crystal; space group; experimental value; functional; remark; result
HfSi; No. 63; -; r²SCAN; -; net magnetic moment μ 0.0 μB per atom
WOs3; Pmmn; -; r²SCAN; -; atomic volume 14 Å³/atom
Cu2Ni2SnZn3; No. 194; -; HSE; -; calculated band gap 0.0 eV
La4FeIr5; Pbam; -; r²SCAN; -; "calculated density 12.02 g cm⁻³; ΔE vs. competing phases 38 meV/atom; E_coh 6.28 eV atom⁻¹; electronic density of states at the Fermi level N(EF) 0.60 per eV per atom"
N8Pt2Ti9; No. 139; -; r²SCAN; -; atomic volume 11 Å³/atom
Be2C2Si; No. 137; -; r2SCAN+rVV10; -; calculated band gap 1.2 eV
NiAs-type MgSe(11-24) surface; -; -; r2SCAN+rVV10; -; ionization potential (IP) 5.5 eV
Cs2O12Te3Zr; No. 166; -; r²SCAN; -; "modulus of rigidity (G) 85 GPa; E 207 GPa"
Li2Ni7O8; P-3m1; -; r2SCAN+U; -; "calculated density 6.08 g cm⁻³; ΔE vs. competing phases 6 meV/atom"
FeIrO4; No. 65; -; r²SCAN; -; "modulus of rigidity (G) 92 GPa; E 242 GPa"
CaHf2N2; P3m1; -; r²SCAN; -; "calculated density 9.26 g cm⁻³; E_coh 6.28 eV atom⁻¹; electronic density of states at the Fermi level N(EF) 0.152 per eV per atom"
Al2Hg3Li2Mg2S9; No. 8; -; r2SCAN+rVV10; -; "modulus of rigidity (G) 18 GPa; E 49 GPa"
PbY7N7; P4/mmm; -; r²SCAN; -; "modulus of rigidity (G) 71 GPa; E 181 GPa"
AgSe2Ta4; No. 139; -; r²SCAN; -; "calculated density 12.78 g cm⁻³; ΔE vs. competing phases 152 meV/atom; E_coh 5.98 eV atom⁻¹; electronic density of states at the Fermi level N(EF) 0.43 per eV per atom"
NOsRe4; No. 187; -; r²SCAN; -; atomic volume 13 Å³/atom
BiO7SbSm2; No. 20; -; r²SCAN; -; "calculated density 7.79 g cm⁻³; ΔE vs. competing phases 7 meV/atom"
Ag2Ga3MgNaS8Zn; No. 3; -; r²SCAN; -; bulk modulus B0 62 GPa
NbSn6Y6Zr3; No. 149; -; r²SCAN; -; bulk modulus B0 84 GPa
FeGe2MgO6; No. 15; -; r2SCAN+U; -; formation energy per atom -2.1 eV atom⁻¹
O4TiZn2; No. 122; O4TiZn2 (cubic inverse spinel, Fd-3m): optical gap 3.56 eV (direct Tauc plot, phase assigned within multiphase powder, diffuse reflectance Tauc plot); HSE; -; calculated minimum direct energy gap 5.02 eV
Co2NiPt3; Cmmm; -; r²SCAN; -; atomic volume 13 Å³/atom
AlNbO3(0001) surface; No. 189; -; r²SCAN; may be polar; surface energy per unit area 1.3 J m⁻²
Ge2Hf2NiPS(001) surface; No. 129; -; the study of adsorption in HSE06 (starting from r2SCAN's structures); -; "hydrogen adsorption energy calculated with the HSE06 hybrid functional 0.93 eV; energy of adsorption of CO from the Heyd–Scuseria–Ernzerhof (HSE06) functional -0.44 eV; HSE06 adsorption energy difference E_ads(H) − E_ads(CO) 1.37 eV"
Hf4N5Ta; No. 87; -; r²SCAN; -; "modulus of rigidity (G) 159 GPa; E 405 GPa"